Computed values

Calculations on monoclinic lead ruthenium bismuth oxide Pb₂RuBiO₆(001) (P2₁/c) (thickness t = 16.6 Å) with HSE06 (remark: not the ground state) yield a calculated energy band gap of 1.45 eV.

With PET-OMat-S (machine-learned potential), we obtain for the (100) surface of PbCd4Te5 (Imm2) (6.9 Å film) a specific surface energy of 0.18 J m-2.

With r2SCAN, we obtain for rhombohedral copper bismuth sulfide CuBiS₂(101̄0) (R3̄m) (thickness t = 10.8 Å) a specific surface energy of 0.43 J m-2.

With r2SCAN, we obtain for TiTaC (P3m1) a DOS near EF (about ±0.4 eV) of 0.702 states/eV per atom.